Formula; Space group; System; Theory; Result
TaOCl3; P42/mnm, no. 136; -; r2SCAN+rVV10; "shear modulus 18 GPa; modulus of elasticity in tension 44 GPa"
Fe4B6O13; I-43m, no. 217; temperature: 300; Boltzmann equation in PET-OMat, on a structure that the potential relaxed and DFT didn't; "mean phonon thermal conductivity κph at 300 K from the Peierls-Boltzmann equation with a learned interatomic potential 16.50 W/(m K); highest principal lattice thermal conductivity at 300 K from the Peierls–Boltzmann equation with a machine-learned force field 16.50 W/(m K); min. principal κL (300 K, BTE, MLIP) 16.50 W/(m K); lattice thermal conductivity anisotropy ratio κ_max/κ_min at 300 K (BTE, machine-learned potential) 1.00; MLIP-BTE average κ_lat at 300 K with no isotope scattering 16.64 W/(m K); avg. phonon linewidth/frequency (300 K, BTE, ML potential) 0.98 %"
copper tungstate (CuWO4); P-1, no. 2; -; r2SCAN+U; ΔHf -1.7 eV atom⁻¹
Mg4Ti2O3N3; P-3m1, no. 164; start: r²SCAN; G0W0@r2SCAN; "quasiparticle renormalization factor Z at EF from G₀W₀ on top of r²SCAN 0.65; Fermi-level band narrowing in r2SCAN-based single-shot GW -7 %; width of the occupied bands in r²SCAN-based single-shot GW 1.05 eV"
MgPt2Be2; P42/mnm; -; DFT (PBEsol); volume 12 Å^3/atom
Au5CdSi; Cmcm, no. 63; -; r2SCAN meta-GGA; "calculated density 14.83 g/cc; energy relative to competing phases 104 meV atom⁻¹; atomisation energy per atom 3.26 eV atom⁻¹; D(EF) 0.28 per eV per atom"
SrCo2Al9; P6/mmm; -; phonons alone in PBEsol, at 300 K; electron MFP at 300 K 25.7 nm
PdCuBe4; F-43m, no. 216; -; r2SCAN meta-GGA; computed bandgap energy 0.0 eV